crystal; space group; system; functional; result
ZrBi2; I4/mcm; (211) surface; r2SCAN; E_surf 0.83 J m⁻²
KCuHfSe3; Cmcm; (001) surface; r2SCAN; E_surf 0.41 J m⁻²
nickel aluminum boride (Ni₂AlB₂); Cmmm; -; r2SCAN; compression modulus 210 GPa
La3N2F2; R-3m; -; r2SCAN+D4; total magnetic moment per atom 0.00 μ_B/atom
potassium barium phosphide (K₂BaP₄); Cmcm; without spin polarization; r2SCAN; "crystallographic density D_x 2.84 g cm⁻³; atomisation energy per atom 3.09 eV atom⁻¹; electronic DOS g(E_F) 0.646 per eV per atom"
barium scandium hafnium nitride (BaScHf₂N₄); P4/nmm; -; r2SCAN; "crystallographic density D_x 8.21 g cm⁻³; energy relative to the most stable decomposition products 195 meV/atom; atomisation energy per atom 6.39 eV atom⁻¹; electronic DOS g(E_F) 0.16 per eV per atom"
intermetallic Ni₁₀Zn₈PbBi₂; I4/mmm; -; r2SCAN; compression modulus 86 GPa
K2CuSiO4; Pca21; -; r2SCAN; "crystallographic density D_x 3.44 g cm⁻³; energy relative to the most stable decomposition products 66 meV/atom; atomisation energy per atom 4.73 eV atom⁻¹"
thallium tantalum sulfide (TlTa₂S₄); Pmc2₁; (100) slab; r2SCAN; E_surf 0.13 J m⁻²
strontium silver oxide (Sr₂AgO₃); Immm; (121) slab; r2SCAN; workfunction 3.38 eV
gadolinium indium aluminum fluoride (GdIn₁₂Al₃F₂₄); Fmmm; -; HSE06; computed band-gap energy 3.50 eV
VInO₂F₄; P1̄; -; HSE06; "computed smallest direct band-gap energy E_g,dir 4.44 eV; computed band gap with SOC 4.39 eV"